DFT results

DFT-HSE06 gives Sc_{Si} in silicon (Si) (net spin 1 μB at charge 0 and 0 μB at charge -1) (remark: other motions may carry the capture; from an extrapolated curve; such barriers missed their lab check, and real ones can be far lower) a ΔE_b for e⁻ capture (Marcus), initial charge state 0 of 0.33 eV.

DFT-HSE06 predicts that vanadium (V, which isn't a vacancy) on Hf's site in monoclinic HfO2 [P21/c] (net spin 1 μB at charge 0 and 2 μB at charge -1) (remark: such barriers missed their lab check, and real ones can be far lower) has a ΔE_b for e⁻ capture (Marcus), initial charge state 0 of 1.00 eV.